Computed values

At the RPA@r2SCAN level, Si2S3O (C2) shows an enthalpy of mixing ΔH_mix from the I-42d end members SiS2 and SiO2 of 73.40 meV per atom.